DFT results

crystal & space group & system & functional & result \\
\hline
MgCo & Fd-3m & - & HSE12s & density of electronic states g(E) within roughly 0.4 eV on either side of the Fermi level 0.298 states/eV per atom; spin polarization P close to the Fermi level -9.52 %; maximum site-projected spin moment 2.419 μ_B \\
CuCd2InS4 & I-42m & (100) surface, 11.3 Å film & DFT-r2SCAN & ionization potential 5.1 eV \\